Calculated properties

Calculations on MgRhIn (I4mm) with r2SCAN meta-GGA yield a volume of 17.3 Å^3/atom.
With r2SCAN meta-GGA, we obtain for orthorhombic ZnHfN2 (Pna2_1) a density of 8.44 g cm⁻³ and an atomisation energy per atom of 5.47 eV atom⁻¹.